With r2SCAN meta-GGA, we obtain for BaGe₂P₂ (100) [P4₂mc] an IP of 2.4 eV.